Formula & Symmetry & Method & Net moment [μB per atom] \\
\hline
trigonal V$_3$TeCl$_7$ & P3m1, #156 & r²SCAN+U+rVV10 & 0.00 \\
cubic VFe$_4$Pt & F$\bar{4}$3m, #216 & r²SCAN & 1.36 \\
trigonal GaAmTeO$_6$ & P$\bar{3}$1c, #163 & r²SCAN & 0.67 \\
orthorhombic K$_2$MnS$_2$ & Ibam, #72 & r²SCAN+rVV10 & 0.00 \\
tetragonal Cu$_2$NiBS$_4$ & I$\bar{4}$, #82 & r²SCAN & 0.00 \\
monoclinic NaNpO$_3$ & Cc, #9 & r²SCAN+U & 0.40 \\
NiTh(PO4)2 & P-3m1 & r²SCAN+U & 0.00 \\
Ca3 N6 Pu1 U2 & C2/m, #12 & r²SCAN & 0.67 \\